According to r2SCAN+rVV10, Pb2SnAs2S6 (P-3) has an electric field gradient Vzz at Pb of -0.93 ×10²¹ V/m², a lead electric field gradient (EFG) asymmetry parameter of 0.00, an electric field gradient Vzz at Sn of -0.75 ×10²¹ V/m², a tin electric field gradient (EFG) asymmetry parameter of 0.00, an electric field gradient Vzz at As of -18.6 ×10²¹ V/m² and an arsenic electric field gradient (EFG) asymmetry parameter of 0.00.
At the r2SCAN+U level, Co2Fe3P6TeO24 (P1) shows a formation energy of -2.05 eV per atom.